- Ba3Er2Cu2PtO10 (space group C2/m), (11-1) surface, ending in O over BaCu: r²SCAN outward relaxation of surface O atoms relative to the slab center -0.05 Å
- hexagonal WO₃ (space group P6/mmm), (101̄0) facet, top layer half a layer of WO, then 2 O: r²SCAN outward relaxation of surface W atoms relative to the slab center -0.95 Å, outward relaxation of surface O atoms relative to the slab center 0.73 Å
- SrGe₂O₅ (space group C2/c), (011) facet, top layer O, then O, O and SrO: r²SCAN outward relaxation of surface O atoms relative to the slab center -0.12 Å
- Al₂Cu₄Ca₃ (space group C2/m), (201̄) facet, top layer half a layer of Ca, then Ca and Cu: r²SCAN outward relaxation of surface Ca atoms relative to the slab center -0.24 Å
- Cr₂PbRb₂O₈ (space group R3̄m), (112̄0) facet, top layer 2 O, then Rb₂PbCr₂O₄: r²SCAN outward relaxation of surface O atoms relative to the slab center 0.06 Å
- Sr2YNbO6 (space group P21/c), (10-1) surface, ending in O over O and O: r²SCAN outward relaxation of surface O atoms relative to the slab center -0.36 Å
- Cu2FeSiS4 (space group Pmn21), (120) surface, ending in CuS over FeS and CuS: r²SCAN outward relaxation of surface Cu atoms relative to the slab center -0.53 Å, outward relaxation of surface S atoms relative to the slab center 0.06 Å
- CrVO4-type InPO₄, (112) facet, top layer O, then O and O: r²SCAN outward relaxation of surface O atoms relative to the slab center -0.13 Å
- Mo₂ZrO₈ (space group Pmn2₁), (110) facet, top layer O, then O, O and Mo: r²SCAN outward relaxation of surface O atoms relative to the slab center 0.06 Å
- TaInZn₂N₄ (space group Pmn2₁), (120) facet, top layer ZnN, then In, N and ZnN: r²SCAN outward relaxation of surface N atoms relative to the slab center 0.00 Å, outward relaxation of surface Zn atoms relative to the slab center -0.28 Å
- Sr2GdSbO6 (space group P21/c), (010) surface, ending in O over O and SrO: r²SCAN outward relaxation of surface O atoms relative to the slab center -0.38 Å
- Zr₃HfN (space group Pmn2₁), (010) facet, top layer HfZr, then 2 Zr: r²SCAN outward relaxation of surface Hf atoms relative to the slab center -0.09 Å, outward relaxation of surface Zr atoms relative to the slab center -0.06 Å